[ωB97M-V//ωB97X-D3(BJ)] gaseous FeCpCl(CO), name: carbonylchloro(cyclopentadienyl)iron (remark: a ground state's spin is unsure): Fe 3d contribution to the orbital occupied by the extra electron at the optimized anion geometry = 70 %, C 2p contribution to the orbital occupied by the extra electron at the optimized anion geometry = 14 %, O 2p contribution to the orbital occupied by the extra electron at the optimized anion geometry = 7 %, Cl 3p contribution to the orbital occupied by the extra electron at the optimized anion geometry = 5 %, root-mean-square (RMS) radius of the orbital occupied by the extra electron in the geometry-optimized anion = 1.5 Å